Simulation summary

r2SCAN molecular dynamics predicts that one impact of a neutral 25 eV Ar atom on hydroxylated monoclinic HfO2(-111) with 2.3 terminal OH and 2.3 bridging OH per nm², after 4.6 exchanges per nm² of OH for Cl (incident along the surface normal, aim point 0.1 Å from the topmost Hf, trajectory 1.97 Å from Cl (1.2 Å above the top) and 0.10 Å from Hf (0.3 Å below the top), T = 0 K) (remark: not checked against measurements; the total energy wasn't well conserved; one trajectory, not a mean) has a kinetic energy E_k of Ar after scattering from the surface of 10.66 eV and a percentage of initial kinetic energy retained by the reflected argon of 42.6 %.